formula & symmetry & system & method & remark & result \\
\hline
bare W(110) & - & reaction Ru(PhEt)(Et-chd) → Ru(PhEt)* + Et-chd* (Ru(PhEt)(Et-chd) = (1-ethyl-1,4-cyclohexadiene)(ethylbenzene)ruthenium), 1.13 nm² cell & rev-vdW-DF2//r²SCAN+rVV10 & r2SCAN+rVV10 missed its lab check on barriers; from a constrained structure, not a true saddle & ETS − E(separated reactants) -4.08 eV \\
antiferrodistortive strontium titanate & - & fluorine replacing oxygen, charge +1, on the O site with 2 Ti at 1.96 Å and 4 Sr at 2.67 to 2.85 Å, atom: Ti with 5 O at 1.81 to 1.98 Å and 1 F at 2.11 Å, 2.1 Å from the defect & r²SCAN ΔSCF & such values missed their lab check, which had only other elements & Ti 2p binding energy shift with respect to the pristine bulk -0.03 eV; initial-state Ti 2p binding-energy shift with respect to the pristine crystal -0.11 eV; core-hole screening component of the titanium 2p XPS chemical shift vs. the defect-free crystal 0.08 eV \\
gaseous SiBrI3 & - & name: bromotriiodosilane & ωB97M-V//ωB97X-D3(BJ) & not checked against measurements & AIE (cation rearranges) 9.24 eV; vertical electron affinity 0.71 eV; adiabatic EA 1.72 eV; VDE (anion) 2.77 eV \\
the gas-phase reaction LaMe3 + NH3 → LaMe2(NH2) + CH4 & - & - & transition-state theory on r²SCAN-D4//PBE0-D3(BJ) & not checked against measurements; the reactants first form a complex; the barrier from the reactants' complex may be much higher & log10(k_obs/s⁻¹) under pseudo-first-order conditions, 100 Pa co-reactant, 400 °C 6.3 \\
the gas-phase dissociative electron attachment e⁻ + CF3CF2CH3 → CH3CF2CF2⁻ (as loosely held pieces) + F & - & parent molecule: 1,1,1,2,2-pentafluoropropane & ωB97M-V//ωB97X-D3(BJ) & not checked against measurements & thermochemical threshold at 0 K 3.89 eV \\
polycrystalline MnP-type NiSi interconnect line with a 1 nm nonconducting liner & - & depth-to-width ratio 2, at 295 K, specularity p = 0, grain length equal to conductor width & LAK + a Boltzmann-Landauer line model & not checked against measurements; some of the line model's inputs missed their lab checks; the grain boundaries' resistance may not be converged; the grain boundaries' resistance may depend on the cell & linear resistance (R per unit length) of the line in a 8 nm wide trench 6860 Ω/μm; linear resistance (R per unit length) of the line in a 10 nm wide trench 3220 Ω/μm; linear resistance (R per unit length) of the line in a 15 nm wide trench 905 Ω/μm; linear resistance (R per unit length) of the line in a 20 nm wide trench 391 Ω/μm; linear resistance (R per unit length) of the line in a 50 nm wide trench 35.0 Ω/μm; linear resistance (R per unit length) of the line in a 12 nm wide trench 1800 Ω/μm \\
the gas-phase dissociative ionization e⁻ + YCl2(NCO) → YCl2⁺ + NCO + 2 e⁻ & - & - & ωB97M-V//ωB97X-D3(BJ) & not checked against measurements & thermochemical threshold at 0 K 11.89 eV \\
θ-tantalum nitride & - & diffusion of tantalum-site titanium via tantalum vacancies, path: the lowest for long-range travel within one plane & r²SCAN & not checked against measurements & minimum eigenvalue of ΔPij = Pij(saddle) − ⟨Pij(ground state)⟩, averaged over orientations, P being the elastic dipole tensor (positive for expansion) 0.1 eV; second-largest eigenvalue of the migration dipole tensor P_sad − ⟨Pgs⟩, ground state averaged over its orientations, positive sign for dilation 1.5 eV; largest eigenvalue of ΔPij = Pij(saddle) − ⟨Pij(ground state)⟩ averaged over orientations (positive for lattice expansion) 16.9 eV \\
a Si dangling bond (backed by two Si and one O) near the interface of SiO2 on Si0.75Ge0.25(001) strained to Si & - & 0.7 Å into the Si0.75Ge0.25 from interface 2, total charge +1, reaction: Si-H + H in a bond of the channel → bare Si + H2 & r²SCAN & one path at one site in one model; the H2 is bound to the site; only H's modes are counted; the same calculation in HSE06 missed its lab check & zero-point vibrational energy (ZPVE) correction to the forward barrier height, with H -0.139 eV; zero-point energy of the transition state minus that of the reactant state, with deuterium -0.099 eV; ZPE correction to the reverse activation energy (H) -0.132 eV; zero-point energy correction to the reverse barrier for deuterium -0.093 eV; ZPE correction to ΔE_rxn with ordinary hydrogen (protium) -0.008 eV; ZPE correction to ΔE_rxn with D in place of H -0.006 eV \\
splitting of chemisorbed AlCl4 into adsorbed AlCl3 and a chlorine adatom on Al-terminated Al3Ti(110) & - & - & rev-vdW-DF2 & this method missed its lab check & reaction barrier measured from the adsorbed reactant 0.01 eV \\
fluorinated anatase TiO2(101), with 10.3 F per nm² & - & reaction Ti(CH3)* + F* + CH4(g) → Ti(CH3)2* + HF(g) at a top Ti atom (originally bonded to 4 O and 2 F), surface unit cell of 1.16 nm² & ωB97M-V//r²SCAN+rVV10 & not checked against measurements; a state may be metastable & ΔE of ligand uptake 2.52 eV \\
aqueous Si-N bond scission in Si(NH2)2F-NH2 (a cluster representing silicon nitride) by HF in the presence of H3O⁺ & - & 3 additional explicit water molecules, 1 M preassociated etchant, associative pathway & ωB97M-V/SMD//B3LYP-D4 & this method missed its lab check; a lower path may exist; ωB97M-V's Si-N barriers are far below those from measured etch rates & ΔG‡(25 °C, largest rise from reactants or any earlier minimum) 51.9 kJ/mol; log₁₀(k_TST/s⁻¹) per bond (25 °C, [preassociated etchant] = 1 M) 3.7 \\
N at the Cu(111)/Ta2N(0001) coincidence interface (trigonal Ta2N, Ta-terminated) & - & one solute per 0.72 nm² of interface, lattice-matched at 13:9 surface cells with a 13.9° twist, mismatch strain of -1.2% and -1.2% taken up by Ta2N & PBEsol & not checked against measurements; an idealized interface, with no sites tried inside the Ta2N & lowest segregation energy, referenced to an interstitial site in bulk Cu (negative values favour segregation) -2.56 eV \\
gas-phase dissociative ionization e⁻ + SnMe3(SMe) → SnMe3⁺ + SMe + 2 e⁻ & - & - & PBE0-D3(BJ)//ωB97X-D3(BJ) & not checked against measurements & thermochemical threshold at 0 K 9.32 eV \\
zinc-blende GaP & F-43m & vacancy of P, charge 0, spin 1/2, about Cs symmetry, nucleus: Ga with 3 P at 2.35 to 2.41 Å, with the most spin, mean of 2 alike & DD-PBE0 on HSE06 geometries & this charge is never the stable one; the isotropic part lacks core polarization & isotropic hf interaction constant a of ⁶⁹Ga 602 MHz; b(⁶⁹Ga) (axial hf term, A∥ = a + 2b) 30.4 MHz \\
breakdown of the cyclopentadienyl complex Al(CH3CH(CH2)CH3)2(Cp) into Al(CH3CH(CH2)CH3)(Cp) and CH3CH(CH2)CH3 (all adsorbed) on the aluminum/scandium-terminated (111) face of Al3Sc & - & - & rev-vdW-DF2 & - & TS Al···C distance (bond cleavage) 2.85 Å; magnitude of the imaginary frequency at the transition state in the rigid-slab approximation 69 1/cm; net Bader charge of the adsorbate at the transition state -1.21 e; ZPE correction to the forward barrier -0.01 eV \\
single Pb atom on freestanding monolayer h-BN with one N vacancy & - & adsorbed from above, 71-atom sheet supercell & r²SCAN+rVV10 & - & HOMO energy relative to the vacuum level on the atom's side -4.45 eV; lowest unoccupied eigenvalue aligned to the electrostatic vacuum potential on the atom's side -3.30 eV \\
amorphous mixed oxide of indium, gallium and zinc in the atomic proportions 1:1:2 & - & O atom (bonded to 1 In, 2 Ga and 1 Zn; 3.41 Å from the defect) at an O vacancy (charge 0; the missing O was bonded to 2 In and 1 Ga; nearest metals In at 2.0 Å, In at 2.4 Å, Ga at 2.6 Å, Zn at 3.1 Å and In at 3.8 Å) & r²SCAN & not checked against measurements; a learned potential made the glass; with the core hole its sign may differ & initial-state O 1s core-level binding energy shift relative to the O average in the defect-free film 0.73 eV; initial-state contribution to the O 1s binding energy shift, referenced to the same atom with no defect present 0.14 eV \\
bare TiN(100) & - & ordered monolayer of the thiol C12H26S (R-SH → RS* + ½ H2, R = dodecyl), 4.48 molecules per nm², 2 per cell & rev-vdW-DF2 & this kind of calculation missed its lab check; such tilts were far too large & average chain tilt angle with respect to the surface normal 40 ° \\
hydroxylated m-HfO2(-111) slab with 2.3 singly coordinated and 2.3 bridge-bonded OH groups per nm² of surface & - & N atom (in C6H17HfN2; bonded to 2 C and Hf) of the adsorbed product of the step O-Hf(NEtMe)3* → O-HfH(NEtMe)2* + MeN=CHMe (earlier: Hf(NEtMe)4 binds at O-H and loses NEtMe as HNEtMe), coverage 0.76 × 10¹⁴ cm⁻² & r²SCAN+rVV10 & the product may have lower forms & N–C bond length 1.45 Å; N–Hf bond length 2.06 Å; vertical distance above the highest heavy atom of the adsorbate-free surface 2.7 Å \\
the reaction MoO(OH)Cl2* → MoOCl2* + OH* on Si-terminated hexagonal MoSi2(10-11) & - & - & rev-vdW-DF2 & this method puts whole depositions too far uphill & reaction energy with each species adsorbed separately -0.89 eV \\
amorphous InGaZnO4 (cooled at 3 K/ps) & - & O atom (bonded to 2 Ga and 1 Zn; 3.96 Å from the defect) at an O vacancy holding one H (charge -1; as H on metal; the missing O was bonded to 2 In and 1 Ga; nearest metals Ga at 1.5 Å, In at 1.8 Å, In at 2.3 Å, Zn at 3.1 Å and Zn at 3.2 Å) & r²SCAN & not checked against measurements; a learned potential made the glass; it may ionize in a larger cell; metals trap two of the electrons, and in HSE06 such forms are almost never as stable as charge +1; without the cell's charged background, about 0.2 eV higher per unit of positive charge; with the core hole its sign may differ & initial-state O 1s core-level binding energy shift relative to the O average in the defect-free film 0.28 eV; initial-state contribution to the O 1s binding energy shift, referenced to the same atom with no defect present 0.05 eV \\
the gas-phase dissociative electron attachment e⁻ + BMe(OH2) → B(OH2) + CH3⁻ & - & - & ωB97M-V//ωB97X-D3(BJ) & not checked against measurements & thermochemical threshold at 0 K 3.95 eV \\
an isolated pair of neutral Re atoms & - & lowest electronic state found, head-on collision, by centre-of-mass energy & scalar-relativistic r²SCAN & not checked against measurements & distance of closest approach at 300 eV 0.984 Å; distance of closest approach at 1000 eV 0.761 Å; distance of closest approach at 3000 eV 0.580 Å \\